Simulation summary

PET-OMAD-S (machine-learned potential) gives TaAu₃ in Fm3̄m, cubic (remark: doubtful: the cell and its end members may not have kept one structure) a mixing energy relative to Ta and Au in the Im3̄m structure of -59.75 meV per atom.